Simulation summary

rVV10 gives tetragonal Ir₂ZnAl (space group #131) (remark: doubtful) a density of states within about 0.4 eV of the Fermi level of 0.288 states/eV per atom.
DFT (PBEsol) gives Hf2TiTaO8 (space group C2/m) a density of states within about 0.4 eV of the Fermi level of 0.319 states/eV per atom, a spin polarisation near the Fermi level of 60.82 % and a largest spin moment on one atom of 0.691 μB.
optB86b-vdW gives orthorhombic UTcC₂ (space group #62) a density of states within about 0.4 eV of the Fermi level of 1.257 states/eV per atom.
DFT (PBEsol) gives orthorhombic Ca₂AgSbS₄ (space group #74) (Imma-type order, 62% pairs of dissimilar atoms) a density of states within about 0.4 eV of the Fermi level of 0.302 states/eV per atom and an energy relative to the P2/m order of -16.25 meV/atom.
HISS gives monoclinic Ru₄Rh₂NiAl₇ (space group #12) a density of states within about 0.4 eV of the Fermi level of 0.183 states/eV per atom.
BEEF-vdW gives Te3P4 (space group R-3m) (remark: doubtful) a density of states within about 0.4 eV of the Fermi level of 0.255 states/eV per atom.
HSE06 hybrid DFT predicts that tetragonal Hf₄CB (space group #109) has a density of states within about 0.4 eV of the Fermi level of 0.477 states/eV per atom.
HSE06+D3(BJ) gives NbMo3Se7Te (space group P3m1) (+2% biaxial strain in the (0001) plane) (remark: doubtful: the average over energy may be far from the value at the Fermi level itself, and can even change the other way) a density of states within about 0.4 eV of the Fermi level of 0.186 states/eV per atom.
HSE06 hybrid DFT predicts that ZrPt2Mg (space group P42/mmc) has a density of states within about 0.4 eV of the Fermi level of 0.460 states/eV per atom.
DFT (PBEsol) gives orthorhombic Nb₁₂InAl₃ (space group #47) (-1.5% strain applied along the [010] axis) a density of states within about 0.4 eV of the Fermi level of 1.212 states/eV per atom, an energy relative to the unstrained cell of 2.404 meV/atom and a uniaxial stress, positive in tension of -2.672 GPa.
DFT (PBEsol) gives trigonal SbGaN₂ (space group #164) (fixed AlGaN₂ cell) a density of states within about 0.4 eV of the Fermi level of 0.151 states/eV per atom, a shear modulus (Hill average) of 131.4 GPa, a Young's modulus (Hill average) of 366.6 GPa, an elastic constant C11 of 736.8 GPa, an elastic constant C12 of 452.2 GPa and an elastic constant C13 of 531.6 GPa.
HSEsol+SOC predicts that ThBi (space group Pm-3m) has a density of states within about 0.4 eV of the Fermi level of 0.804 states/eV per atom.
DFT-LDA gives WMo2O8 (space group P-3m1) (+2% biaxial strain in the (001) plane) a density of states within about 0.4 eV of the Fermi level of 0.302 states/eV per atom.
r2SCAN meta-GGA gives tetragonal V₁₀MnCuSi₄ (space group #121) (pressure: 10 GPa) a density of states within about 0.4 eV of the Fermi level of 0.656 states/eV per atom.
r2SCAN meta-GGA predicts that orthorhombic Ta₃Pb₃C₄Ge₂ (space group #25) has a density of states within about 0.4 eV of the Fermi level of 0.488 states/eV per atom.
DFT (PBEsol) predicts that Ni2In-type Mn₂Sn (FM) has a density of states within about 0.4 eV of the Fermi level of 0.843 states/eV per atom, a spin polarisation near the Fermi level of -29.80 % and a largest spin moment on one atom of 2.952 μB.
r2SCAN meta-GGA predicts that tetragonal Co₄Ga (space group #87) (FM) has a density of states within about 0.4 eV of the Fermi level of 0.706 states/eV per atom, a spin polarisation near the Fermi level of -56.37 % and a largest spin moment on one atom of 1.731 μB.
OFR2 predicts that cubic Au₁₂Zn₃Cu (space group #229) (remark: doubtful: the k-mesh, or the interpolation on it, may be too coarse) has a density of states within about 0.4 eV of the Fermi level of 0.328 states/eV per atom.
mBEEF gives orthorhombic Ti₂CoIrGe₂ (space group #26) a density of states within about 0.4 eV of the Fermi level of 0.688 states/eV per atom.
r2SCAN meta-GGA gives rhombohedral Pt₃AuSn₈ (space group #148) (pressure: 4.5 GPa) a density of states within about 0.4 eV of the Fermi level of 0.460 states/eV per atom.
DFT-LDA gives U2Co3Si (space group P63/mmc) a density of states within about 0.4 eV of the Fermi level of 1.534 states/eV per atom and a largest spin moment on one atom of 0.000 μB.
HSE06 hybrid DFT gives hexagonal MoP (space group #194) a density of states within about 0.4 eV of the Fermi level of 0.337 states/eV per atom, a shear modulus (Hill average) of 168.7 GPa, a Young's modulus (Hill average) of 411.9 GPa, a Poisson's ratio (Hill average) of 0.221, a longitudinal speed of sound in a polycrystal of 7.939 km/s and a transverse speed of sound in a polycrystal of 4.752 km/s.
r²SCAN+D3(BJ) gives trigonal Sn₂Ta₂SSe₇ (space group #156) (-0.8% biaxial strain parallel to (0001)) a density of states within about 0.4 eV of the Fermi level of 0.316 states/eV per atom, an energy relative to the unstrained cell of 1.578 meV/atom and a mean in-plane stress, positive in tension of -1.320 GPa.
DFT (PBEsol) gives cubic MgV₂O₄ (space group #227) (fixed MgCo₂O₄ cell) a density of states within about 0.4 eV of the Fermi level of 0.546 states/eV per atom, a spin polarisation near the Fermi level of 44.57 %, a shear modulus (Hill average) of 23.29 GPa, a Young's modulus (Hill average) of 67.73 GPa, an elastic constant C11 of 258.1 GPa and an elastic constant C12 of 241.6 GPa.